Calculated properties

Task: estimate the r2SCAN on HSE06 geometries result for the As_O defect in monoclinic zirconia (charge 0, spin 1/2, on the O site with 3 Zr at a mean 2.09 Å, about C1 symmetry, nucleus: O with 4 Zr at 2.18 to 2.27 Å, 2.81 Å from the atom with the most spin) (remark: this charge is never the stable one; in a test radical the isotropic part was over 25% off the all-electron value).
Answer: isotropic ¹⁷O hyperfine coupling a -43.7 MHz and axial ¹⁷O hyperfine coupling b (A∥ = a + 2b) -10.3 MHz

Q: What does ωB97M-V//ωB97X-D3(BJ) give for gaseous SeCl3 (name: selenium trichloride)?
A: The change in the cation's energy on relaxing from the neutral's geometry is -1.54 eV and the change in the anion's energy on relaxing from the neutral's geometry is -0.95 eV.

Q: What does r2SCAN + Boltzmann transport with a constant mean free path give for As2 Cu4 K1 (R-3m, no. 166) (r²SCAN geometry) (remark: not checked against measurements)?
A: The transverse orbital magnetoresistance Δρ/ρ (averaged over three axes, with field times mean free path at 100 T nm) is 1.2 %, the transverse orbital magnetoresistance Δρ/ρ (averaged over three axes, with field times mean free path at 1000 T nm) is 44 %, the longitudinal orbital magnetoresistance Δρ/ρ (averaged over three axes, with field times mean free path at 100 T nm) is 1.0 % and the longitudinal orbital magnetoresistance Δρ/ρ (averaged over three axes, with field times mean free path at 1000 T nm) is 15 %.

Task: estimate the transition-state theory on rev-vdW-DF2//r2SCAN+rVV10 result for the reaction MoOF4 → MoOF3* + F* at a full inhibitor layer of aniline (bound by aniline → C6H6N* + ½ H2; 4.5 per nm²) on pristine (100) surface of TiN (surface cell area 1.78 nm², p = 10 Pa) (remark: not checked against measurements; from a constrained structure, not a true saddle; other bonds change too; the adsorbed precursor is ionized, so this holds only at about one per cell; the inhibitors move aside, over an unknown barrier; the top may be a constrained point on the way into the layer; with estimated vibrations).
Answer: log10 of the net rate per site in s⁻¹, ignoring competing reactions (250 °C) -8.1, log10 of the net rate per site in s⁻¹, ignoring competing reactions (400 °C) -6.3 and log10 of the net rate per site in s⁻¹, ignoring competing reactions (550 °C) -5.1

Task: estimate the ωB97M-V//ωB97X-D3(BJ) result for gaseous FeCpMe(CO) (name: carbonyl(cyclopentadienyl)(methyl)iron) (remark: not checked against measurements; a ground state's spin is unsure).
Answer: adiabatic ionization energy 7.16 eV

Task: estimate the transition-state theory on r2SCAN+rVV10 result for the etch step (*O)3SiH + HF(g) → (*O)3SiF + H2(g) (HF replacing H) on hydroxylated α-cristobalite SiO2(101) (4.9 OH/nm², single silanols) (1.63 nm² supercell) (remark: this method missed its lab check on barriers).
Answer: log10 of the rate of crossing the barrier in s⁻¹ (from the gas at 1 Torr, per free site, 250 °C) -6.9, log10 of the rate of crossing the barrier in s⁻¹ (from the gas at 1 Torr, per free site, 600 °C) -2.9, log10 of the rate constant of crossing the barrier in s⁻¹ (from the adsorbed state, 25 °C) -15.2, log10 of the rate constant of crossing the barrier in s⁻¹ (from the adsorbed state, 250 °C) -3.3 and log10 of the rate constant of crossing the barrier in s⁻¹ (from the adsorbed state, 600 °C) 3.1

Q: What does harmonic transition-state theory on RPBE//rev-vdW-DF2 give for AlF + H → Al + HF (all species adsorbed on W(110))?
A: The log10 of the forward rate constant in s⁻¹ (200 °C, per site at unit coverages) is -13.2, the log10 of the forward rate constant in s⁻¹ (300 °C, per site at unit coverages) is -8.4, the log10 of the forward rate constant in s⁻¹ (400 °C, per site at unit coverages) is -4.9 and the log10 of the backward rate constant in s⁻¹ (300 °C, per site at unit coverages) is 13.1.

Q: What does HSE06 hybrid DFT give for the Mo_i defect in monoclinic hafnium oxide (charge +3, spin 1/2, about C1 symmetry, nucleus: Hf with 7 O at 2.06 to 2.21 Å, 2.89 Å from the atom with the most spin) (remark: hardly checked against measurements for such a metal; the isotropic part lacks core polarization)?
A: The isotropic ¹⁷⁷Hf hyperfine coupling a is -7.96 MHz and the axial ¹⁷⁷Hf hyperfine coupling b (A∥ = a + 2b) is 2.06 MHz.

Q: What does r2SCAN meta-GGA give for the polar Pca2₁ phase of Hf0.5Zr0.5O2 with 6.25 cat.% La and compensating vacancies on 1.56% of O sites (film orientation (001), biaxial strain -2%, one Hf15Zr15La2O63 SQS, switching path: uniform, via tetragonal) (remark: not checked against measurements; the tetragonal structure is distorted)?
A: The switching barrier is 61.3 meV per formula unit, the energy of the reversed state relative to the start, with the dopants left in place is 46.5 meV per formula unit and the spontaneous polarization (half the charge switched along c) is 50.5 μC/cm².

Q: What does PBEsol on rescaled r2SCAN geometries give for a freestanding 0.35 nm thick membrane with (001) surface orientation, made of dinickel silicide (Pnma, no. 62) (slab of 6 atomic layers cleaved to leave Ni 0.64 Å above the underlying Si plane on each face) (remark: not checked against measurements)?
A: The excess energy over the bulk crystal (0 K) is 0.892 eV/atom and the excess energy per nominal surface area (0 K) is 2.36 J/m².

Task: estimate the optB88-vdW//rev-vdW-DF2 result for the reaction SiI3* → SiI2* + I* on Si-terminated TaSi2(10-12) (remark: the same calculation in rev-vdW-DF2 missed its lab check).
Answer: activation barrier from the adsorbed reactant 0.07 eV

Q: What does CCSD(T)//ωB97X-D3(BJ) give for dissociative ionization of gaseous CoH2Cl by electron impact to give rearranged CoHCl⁺, neutral H and 2 outgoing electrons (remark: not checked against measurements; some of this molecule's thresholds have a large triples correction; a ground state's spin is unsure; a species has a lower, rearranged form)?
A: The thermochemical threshold energy at 0 K is 9.73 eV.

Q: What does RPBE//rev-vdW-DF2 give for MoBr3 adsorbed on I-precovered Mo(110) with 5.3 I atoms per nm² (1.12 nm² surface supercell) (remark: the same calculation in rev-vdW-DF2 missed its lab check on clean surfaces; the layer rearranges into a higher form than its reference, and a lower one may exist)?
A: The adsorption energy (negative if bound) is -1.63 eV.

Q: What does rev-vdW-DF2 give for BN on the Al/Sc-terminated (111) surface of Al3Sc (remark: this method missed its lab check)?
A: The formation energy (against BH3(g), NH3(g) and H2(g)) is -1.17 eV.

Q: What does RPBE give for N solute at the (10-11)[1-210] symmetrical tilt grain boundary in hcp Ru (one impurity atom per 0.66 nm²) (remark: the same calculation in r2SCAN missed its lab check)?
A: The segregation energy from an interstitial site in bulk Ru (negative if bound) (most stable site) is -0.63 eV.

Q: What does RPBE//rev-vdW-DF2 give for Al(CH2CHCH2)(N(CH3)2) on the Al/Ni termination of NiAl(110) (remark: the same calculation in rev-vdW-DF2 missed its lab check)?
A: The formation energy (against Al(s), CH4(g), NH3(g) and H2(g)) is 4.99 eV.

Q: What does r2SCAN+rVV10 give for the band of the Ge-Cl stretch of Cl bonded to Ge (one mode per cell) at the reacting site before the step H(g) + Cl* → HCl(g) (at a surface Ge atom next to Si) on Si(001)-(2×1) surface covered with adsorbed chlorine (2.4 nm² supercell)?
A: The mean length of the stretching bonds is 2.167 Å and the Cartesian force constant between the bond's two atoms (along the bond) is 12.6 eV/Å².

Q: What does scalar-relativistic LDA give for an isolated Ag⁰–Re⁰ atom pair (lowest-energy electronic solution found, vs. two non-interacting atoms) (remark: not checked against measurements; lacks spin-orbit coupling, which matters here)?
A: The interaction energy (1.1 Å apart) is 156.0 eV, the interaction energy (1.2 Å apart) is 98.07 eV, the interaction energy (1.3 Å apart) is 62.17 eV, the interaction energy (1.4 Å apart) is 39.65 eV, the interaction energy (1.5 Å apart) is 25.35 eV and the interaction energy (1.6 Å apart) is 15.85 eV.

Q: What does ωB97X-V give for the transition state of the gas-phase ligand metathesis of RuOF4 with Al(CH3)3 yielding RuO(CH3)F3 and Al(CH3)2F (singlet-state reaction)?
A: The magnitude of the imaginary frequency is 125 cm-1 and the total Hirshfeld charge on the first reactant's atoms is 0.20 e.

Task: estimate the rev-vdW-DF2 result for the reaction C2H4* → 2 CH2* on Si-terminated hexagonal MoSi2(10-11) (remark: not checked against measurements).
Answer: reaction energy (each species adsorbed separately) -0.15 eV

Task: estimate the r2SCAN-D4//ωB97X-D3(BJ) result for the gas-phase dissociation Mo(EtCp)2H2 → Mo(EtCp)H2 + EtCp (remark: not checked against measurements).
Answer: bond dissociation energy at 0 K 4.72 eV

Q: What does r2SCAN+rVV10 give for monolayer HfSe2 on monolayer ZrSe2 (parallel, AbC AbC → AbC BcA sliding) (stacking order: bottom → top, anions: uppercase, in-plane lattices: strained to match) (remark: not checked against measurements)?
A: The lattice constant is 3.769 Å, the biaxial strain of the ZrSe2 layer is -0.59 %, the biaxial strain of the HfSe2 layer is 0.55 %, the change in the electrostatic potential step (vacuum above minus below) is -20.0 mV, the switchable 2D polarization (half the magnitude of the change in the vertical dipole per area) is 0.088 pC/m and the interlayer binding energy (in AbC AbC stacking) is 17.71 meV/Å².

Task: estimate the scalar-relativistic r2SCAN result for an isolated Si⁰–Br⁰ atom pair (sign convention: + for a positive Br end, state: lowest found).
Answer: dipole moment (0.2 Å apart) -0.17 D, dipole moment (0.25 Å apart) -0.78 D, dipole moment (0.3 Å apart) -1.01 D, dipole moment (0.35 Å apart) -0.34 D, dipole moment (0.4 Å apart) -0.24 D and dipole moment (0.45 Å apart) 1.35 D

Q: What does optB88-vdW//rev-vdW-DF2 give for Al(C2H5)2(EtCp) adsorbed on Al/Ir-terminated IrAl(110) (remark: the same calculation in rev-vdW-DF2 missed its lab check)?
A: The adsorption energy (negative if bound) is -3.07 eV and the formation energy (against Al(s), CH4(g) and H2(g)) is 6.43 eV.

Q: What does r2SCAN with half a core hole give for the O atom (of those within 4 Å) whose 1s level changes most at an O vacancy (charge 0) in a-Ga2O3 (remark: such values missed their lab check; a learned potential made the glass; some sites include a lasting rearrangement of the glass)?
A: The shift of the onset of the O K-edge absorption (relative to the same atom without the defect, mean over 17 sites) is -0.45 eV, the shift of the onset of the O K-edge absorption (relative to the same atom without the defect, lowest of 17 sites) is -1.16 eV, the shift of the onset of the O K-edge absorption (relative to the same atom without the defect, highest of 17 sites) is 0.41 eV, the scatter (1σ) of the shift of the onset of the O K-edge absorption (over 17 sites) is 0.42 eV, the shift of the onset of the O K-edge absorption (relative to the same atom without the defect, mean over the 12 sites where it's bonded to 3 Ga) is -0.38 eV and the shift of the onset of the O K-edge absorption (relative to the same atom without the defect, mean over the 3 sites where it's bonded to 4 Ga) is -0.42 eV.

Q: What does optB88-vdW//r2SCAN+rVV10 give for (1-ethyl-1,4-cyclohexadiene)(ethylbenzene)ruthenium adsorbed on β-Si3N4(0001) with surface group densities of 6.0 nm⁻² (OH) and 6.0 nm⁻² (NH) (1.50 nm² surface unit cell) (remark: not checked against measurements; the slab has a lower form)?
A: The molecular adsorption energy (negative if bound) is -1.06 eV.

Q: What does r2SCAN-D4//ωB97X-D3(BJ) give for the gas-phase dissociative electron attachment e⁻ + WCp → W⁻ + Cp (remark: not checked against measurements; a ground state's spin is unsure; a structure keeps a stray imaginary mode)?
A: The thermochemical threshold energy at 0 K is 2.48 eV.

Task: estimate the ωB97M-V//r2SCAN+rVV10 result for the reaction [C2H5O]* + Ru(tmm)(CO)3 → [C2H5O]Ru(tmm)(CO)2* + CO (Ru(tmm)(CO)3 = tricarbonyl(trimethylenemethane)ruthenium) at a full inhibitor layer of ethanol (bound by EtOH + OH* → C2H5O* + H2O; 5.4 per nm²), less one molecule per cell, on amorphous Al2O3 surface with an OH density of 7.2 nm⁻² (1.11 nm² surface unit cell) (remark: not checked against measurements; one patch of a glass that a learned potential made; the separated products may be too high; the slab has a lower form).
Answer: reaction energy (from the separated reactants to the separated products) 0.90 eV

Task: estimate the CCSD(T)//ωB97X-D3(BJ) result for the Br-loss channel forming GaF2⁻ in DEA to gaseous GaF2Br (remark: not checked against measurements).
Answer: thermochemical threshold energy at 0 K 0.70 eV

Q: What does rev-vdW-DF2 on r2SCAN+rVV10 geometries give for Mg adatom on suspended graphene with a 5-7 tilt grain boundary (misorientation angle 21.8°) (remark: not checked against measurements; assumes that the spin changes freely)?
A: The barrier to pass through the sheet from where it lands is 6.07 eV.

Q: What does HSE06 on r2SCAN geometries give for an O atom (bonded to 3 In and 1 Zn; 2.99 Å from the defect) at an O vacancy (charge 0; the missing O was bonded to 2 In and 1 Ga; nearest metals In at 1.7 Å, In at 1.8 Å, Ga at 2.4 Å, In at 3.0 Å and Ga at 3.4 Å) in amorphous mixed oxide of indium, gallium and zinc in the atomic proportions 3:2:1 (remark: such values missed their lab check; a learned potential made the glass)?
A: The quadrupole coupling C_Q of ¹⁷O is 2.55 MHz.

Q: What does r2SCAN meta-GGA give for N in the Σ = 5 (310) symmetric tilt boundary of fcc Cu, tilt axis [001] (solute in interstitial positions, 2.47 per nm² of boundary area)?
A: The shortest N-Cu distance is 1.93 Å, the Bader charge of the N solute is -1.25 e and the expansion normal to the boundary, relative to the clean one is 0.16 Å.